Formula  Symmetry  System  Functional  Nearest-neighbor Cd-Se distance (charge state 0) [Å]  Cd displacement from the ideal lattice site, charge state 0 [Å]  Nearest-neighbor Cd-Se distance (charge state -2) [Å]  Cd displacement from the ideal lattice site, charge state -2 [Å]
cristobalite-like GeSe₂  I4̄2d  Cd substitutional on Ge  DD-RSH-CAM  2.49  1.66  2.62  0.03